Computed values

When hexagonal WVSe4 in P-6m2 is calculated with PBE+D3(BJ), the density of states N(E) averaged over approximately EF ± 0.2 eV is 0.258 states/eV per atom, the spin polarisation of the electronic states near the Fermi level is -30.96 % and the max. atomic spin moment ms is 0.846 Bohr magnetons.

When monoclinic Au2PdInSn4 in P2/m is calculated with LAK, the density of states N(E) averaged over approximately EF ± 0.2 eV is 0.403 states/eV per atom.

We ran r2SCAN+rVV10 on monoclinic NbTaAl6 in C2/m (under biaxial strain of +2% in the (001) plane, other dimensions fixed) and found that its density of states N(E) averaged over approximately EF ± 0.2 eV is 0.129 states/eV per atom.

We ran DFT-PBE on orthorhombic CrMnTe2 in Pmma (optimized starting from Pmc2_1) and found that its density of states N(E) averaged over approximately EF ± 0.2 eV is 0.580 states/eV per atom, its spin polarisation of the electronic states near the Fermi level is 7.83 %, its max. atomic spin moment ms is 3.853 Bohr magnetons and its total-energy difference E − E_Pmma is 0.000 meV per atom.

We ran DFT-PBE on PtCu5 in P4/mmm and found that its density of states N(E) averaged over approximately EF ± 0.2 eV is 0.359 states/eV per atom.

We ran optB88-vdW on bcc Cs (ε_[001] = -1.6%, uniaxial) and found that its density of states N(E) averaged over approximately EF ± 0.2 eV is 1.307 states/eV per atom and its average vF is 5.447 10⁵ m/s.

When cubic ZrTaCl6 in Fm-3m is calculated with DFT-r2SCAN, the density of states N(E) averaged over approximately EF ± 0.2 eV is 0.532 states/eV per atom.

We ran DFT (LDA) on cubic HS in F-43m and found that its density of states N(E) averaged over approximately EF ± 0.2 eV is 0.468 states/eV per atom, its average vF is 7.140 10⁵ m/s and its total-energy difference E − E_P41212 is 722.5 meV per atom.

We ran DFT (LDA) on tetragonal W3Al5 in P4/mmm and found that its density of states N(E) averaged over approximately EF ± 0.2 eV is 0.617 states/eV per atom.

We ran DFT-PBEsol on hexagonal Ru9Pt in P-6m2 ((10-10) biaxial strain, ε = -0.5%) and found that its density of states N(E) averaged over approximately EF ± 0.2 eV is 0.844 states/eV per atom, its energy difference ΔE with respect to the unstrained lattice is 1.462 meV per atom and its half-trace of the in-plane stress tensor (compression negative) is -3.477 GPa.

We ran DFT-PBE on rhombohedral Zr2Nb3N5 in R-3m (remark: doubtful) and found that its density of states N(E) averaged over approximately EF ± 0.2 eV is 0.467 states/eV per atom.

When tetragonal In4Se in P-42_1c (lattice parameters set to In4S values) is calculated with DFT-PBEsol, the density of states N(E) averaged over approximately EF ± 0.2 eV is 0.458 states/eV per atom.

We ran DFT-PBEsol on NiAl3 in P-6m2 and found that its density of states N(E) averaged over approximately EF ± 0.2 eV is 0.412 states/eV per atom and its average vF is 5.953 10⁵ m/s.

We ran DFT-PBE on LiCuB2Si2 in P-3m1 (at 3 GPa) and found that its density of states N(E) averaged over approximately EF ± 0.2 eV is 0.151 states/eV per atom.

We ran vdW-DF-C09 on orthorhombic AgCuNiSn in Pmm2 (ε_[001] = +3%, uniaxial) and found that its density of states N(E) averaged over approximately EF ± 0.2 eV is 0.440 states/eV per atom.

When tetragonal InLiO in P4/mmm ((110) biaxial strain, ε = +4.5%) is calculated with DFT (LDA), the density of states N(E) averaged over approximately EF ± 0.2 eV is 0.175 states/eV per atom and the average vF is 6.672 10⁵ m/s.